DFT results

Within transition-state theory on HSE06-D3(BJ)//r2SCAN+rVV10 with a ωB97M-V cluster correction, the reaction O-AlMe(OiPr)* + N2H4 → O-Al(OiPr)(NHNH2)* + CH4 (co-reactant's ligand exchange; following O-H* + AlMe2(OiPr) → O-AlMe(OiPr)* + CH4; the grafted Al is bonded to one O and one OH of the surface) on hydroxylated α-cristobalite SiO2(101) (single silanols, 4.9 OH/nm²) (A_cell = 1.63 nm²) (remark: r2SCAN+rVV10 missed its lab check on barriers) is found to have a base-10 logarithm of the forward reaction rate constant (s⁻¹) from the adsorbed complex at 300 °C of -0.8 and a base-10 logarithm of the forward reaction rate constant (s⁻¹) from the adsorbed complex at 400 °C of 1.2. The reaction Cl* + H* → HCl(g) (recombinative desorption) at two bonded surface atoms (C-Cl and C-H) on otherwise H-terminated diamond (110) surface (in-plane supercell area 1.07 nm²) was studied in transition-state theory on rev-vdW-DF2//r2SCAN+rVV10 (remark: r2SCAN+rVV10 missed its lab check on barriers; a higher saddle may lie on the way; the products lie above the transition state; the saddle may be that of another motion), where its log10 of k in 1/s for the activated step at a temperature of 700 °C equals 5.6, its log10 of k in 1/s for the activated step at a temperature of 900 °C equals 7.5 and its log10 of k in 1/s for the activated step at a temperature of 1100 °C equals 8.9. Within transition-state theory on rev-vdW-DF2//r2SCAN+rVV10, the etch step (*Si)2(*SiH)Si(NH2) + H2O(g) + H2O(g) → (*Si)2Si(NH2)(OH) + *SiH2 + H2O(g) (H2O breaking the Si-Si dimer bond, with a second H2O as the proton's relay) on (2×1)-reconstructed Si(100) surface with one NH2/H pair on every dimer and all NH2 on the same side of the row (A_cell = 1.18 nm²) (remark: r2SCAN+rVV10 missed its lab check on barriers; the saddle may be that of another motion) is found to have a log10 k (k in s⁻¹, reaction from the adsorbed state, 25 °C) of -15.7, a log10 k (k in s⁻¹, reaction from the adsorbed state, 250 °C) of -4.1 and a log10 k (k in s⁻¹, reaction from the adsorbed state, 600 °C) of 2.1. Within transition-state theory on rev-vdW-DF2//r2SCAN+rVV10, the etch step (*GeH)(*Si)2Si(OH) + H2O(g) + H2O(g) → (*Si)2Si(OH)2 + *GeH2 + H2O(g) (H2O breaking the Si-Ge dimer bond, with a second H2O as the proton's relay) on (2×1) Si0.5Ge0.5(100) with one hydrogen atom chemisorbed on each atom of the surface dimers (1.22 nm² surface cell, reaction at Si breaking its 2.47 Å bond, initial-state bond distances 1.66 Å (O), 2.35 Å (Si), 2.36 Å (Si) and 2.47 Å (Ge)) (remark: r2SCAN+rVV10 missed its lab check on barriers; one random arrangement of the alloy; the saddle may be that of another motion) is found to have a log10 k (k in s⁻¹, reaction from the adsorbed state, 25 °C) of -3.2, a log10 k (k in s⁻¹, reaction from the adsorbed state, 250 °C) of 3.0 and a log10 k (k in s⁻¹, reaction from the adsorbed state, 600 °C) of 6.2.